Calculated properties

Within HSE06, Zr6Sc2Si in Immm, no. 71 is found to have a calculated band gap of 0.00 eV.

Within HISS, a (101) film of Sr2Ag2In (about 9 Å thick (on the ordered crystal's own axes), with Ca for the outermost Sr) is found to have a work function of 2.98 eV.

Ti3Rh2In3 in P-62m, no. 189 was studied in mBEEF, where its density of states within about 0.4 eV of the Fermi level equals 0.570 states/eV per atom.

Within PBEsol, Mn-site Al in MnGa4 in Im-3m, no. 229 (1 out of 8) is found to have a density of states within about 0.4 eV of the Fermi level of 0.404 states/eV per atom, a spin polarisation near the Fermi level of 5.58 % and a largest spin moment on one atom of 0.693 μB.

Within PBEsol+SOC, a (010) film of CaPtGa2 (about 10 Å thick, with Sr for the outermost Ca) is found to have a work function of 2.36 eV.

Within PBEsol, the (0 1 0) facet of TaRu3Co2Al4 in Amm2, no. 38 (4.2 Å thick film) is found to have a mean distance to the nearest neighbour of 2.496 Å, a distance between the film's outermost nuclei of 2.629 Å and a shortest distance between two atoms of 2.394 Å.

Within MACE-MPA-0+D3(BJ) (machine-learned potential), a sheet of ZrS2I2 in C2/m (1 layer) is found to have a formation energy of -1.13 eV/atom.

Hg2Be3Se3Te2 in Cm, no. 8 was studied in PBEsol, where its median energy of the optical transitions equals 4.222 eV.

Within HSE06, a neutral vacant O site (site 6 of 9) in La3YSc2O9 in Cm, no. 8 (45-atom supercell) is found to have a calculated widest gap near the Fermi level of 3.189 eV and a calculated gap between filled and empty levels of 1.798 eV.

Bi substituting for Mg in geikielite (MgTiO3) in R-3 (1 in 8) was studied in r²SCAN, where its substitution energy equals 6.38 eV.

Within PBEsol, Sr2Ca3Pd2 in P-1, no. 2 is found to have a density of states within about 0.4 eV of the Fermi level of 0.552 states/eV per atom.

Within PBEsol, Ba2PbBr3I3 in P-62m, no. 189 is found to have a mean electronic relative permittivity of 5.476 and a long-wavelength refractive index (mean over directions) of 2.340.

MgPt2AlGa in Fmm2, no. 42 was studied in PET-MAD-S 1.6 (machine-learned potential), where its bulk modulus equals 115 GPa.

Within LDA, the (11-20) facet of Cr2AlC (chromium aluminum carbide) in R-3m, no. 166 (8.4 Å thick film) (remark: doubtful: it includes the strain energy of another functional's geometry) is found to have a surface energy of 3.21 J/m2.

Ga2SSeTe in Cm was studied in SevenNet-0+D3(BJ) (machine-learned potential), where its bulk modulus equals 41 GPa.

Neutral antisite Al on the Si sublattice in Mg3Al2Si3O12 garnet (80-atom supercell) was studied in LAK, where its net spin moment of the cell equals 1 μB and its largest spin moment on one atom equals 0.102 μB.